{"formula": "ZrAuAl", "sg": "P6₃/mmc", "case": "uniaxial ε_[11-20] = +3%, ε⊥ = 0", "xc": "LDA", "calculated energy band gap [eV]": 0.0}
{"formula": "ScCo₃Al₂", "sg": "P4/mmm", "xc": "SevenNet-0 (machine-learned potential)", "volume [Å³/atom]": 13}
{"formula": "chalcopyrite silver aluminum sulfide", "xc": "PBEsol", "formation energy from the elements [eV atom⁻¹]": -0.8}
{"formula": "In3Al2GaP6", "sg": "C2/m", "xc": "HISS", "volume [Å³/atom]": 18}
{"formula": "InHBr", "sg": "Immm", "xc": "LDA", "volume [Å³/atom]": 23}
{"formula": "magnesium orthogermanate (Mg₂GeO₄)", "sg": "Imma", "xc": "rigid-ion Morse (force field)", "compression modulus [GPa]": 151, "lab value": "Mg2GeO4 (phase not stated): bulk modulus 179 GPa"}
{"formula": "B2 cesium iodide", "xc": "PBEsol", "compression modulus [GPa]": 13, "lab value": "bulk modulus 12.5 GPa (CsCl type, 300 K, adiabatic, from measured single-crystal constants, ultrasonic pulse)"}
{"formula": "Zr3C2", "sg": "P-3m1", "case": "-0.75% biaxial strain in the (11-20) plane", "xc": "HSE06", "electronic density of states near the Fermi level (within about 0.2 eV) [states/eV per atom]": 0.423, "strain energy Es [meV/atom]": 1.787, "average in-plane stress (tensile positive) [GPa]": -2.466}
{"formula": "Au₂AgGa", "sg": "P4/mmm", "xc": "HSE06", "remark": "doubtful: it includes the strain energy of another functional's geometry", "formation energy from the elements [eV atom⁻¹]": -0.1}
{"formula": "SrPtZn₂Si", "sg": "I4mm", "xc": "PBEsol", "formation energy from the elements [eV atom⁻¹]": -0.6}
{"formula": "KGaH2", "sg": "Cmcm", "xc": "HSE06", "volume [Å³/atom]": 19}
{"formula": "Al2B4N5P", "sg": "R3", "xc": "r2SCAN", "elastic stiffness coefficient c13 [GPa]": 85.15, "elastic stiffness coefficient c33 [GPa]": 349.7, "elastic stiffness coefficient c44 [GPa]": 91.25, "VRH Poisson's ratio": 0.239, "longitudinal sound speed in the polycrystalline material [km s⁻¹]": 11.37, "transverse sound velocity vt of the polycrystalline aggregate [km s⁻¹]": 6.659}